According to DFT-r2SCAN, La at the Σ7 (321)[-111] symmetric tilt grain boundary in bcc Mo (substituting for Mo 3.6 Å from the boundary plane, one solute atom per 0.93 nm²) (remark: this method missed its lab check) has an energy change on moving the solute from a substitutional site in bulk Mo to the segregation site of -0.78 eV. According to HSE06 on r²SCAN geometries, an H atom (neighbours In at 1.84 Å (which has 5 O), Zn at 1.92 Å (3 O); nearest O at 2.73 and 2.75 Å) at an O vacancy holding one H (charge -1; as H on metal; the missing O was bonded to 1 In, 2 Ga and 1 Zn; nearest metals Zn at 2.1 Å, In at 2.2 Å, Ga at 2.2 Å, Ga at 2.8 Å and Zn at 3.1 Å) in In-Ga-Zn oxide (amorphous, 1:4:1 metal atomic ratio) (remark: such values missed their lab check, which had only other elements; a learned potential made the glass; it may ionize in a larger cell; metals trap two of the electrons, and in HSE06 such forms are almost never as stable as charge +1) has an electric quadrupole coupling constant C_Q of the ²H nucleus of 0.050 MHz and an EFG asymmetry parameter η of 0.21. According to rev-vdW-DF2, an ordered monolayer of the phosphonic acid C6H7O3P (R-PO(OH)2 → RPO3H* + H*, R = phenyl, H* on a surface anion) on unpassivated (010) face of β-Ga2O3 (remark: this kind of calculation missed its lab check; at one density or more, protons moved, so the layer isn't quite the equation's product; at one density or more, includes a rearrangement of the surface) has a most favourable monolayer density in terms of energy per molecule (of 1.46, 2.91 and 4.37) of 1.46 molecules/nm². According to PBEsol on HSE06 geometries, a Ni-on-La substitution in A-type La2O3 (charge -2, spin 1/2, about C1 symmetry, nucleus: O with 1 Ni at 2.10 Å and 5 La at 2.58 to 2.84 Å, 2.1 Å from the atom with the most spin) has an a_iso(¹⁷O) of -29.7 MHz, a ¹⁷O dipolar hyperfine coupling T (A∥ = a_iso + 2T) of -13.8 MHz, a nuclear quadrupole coupling constant of ¹⁷O of -2.56 MHz and a Voronoi spin population of the atom of 0.083 electrons.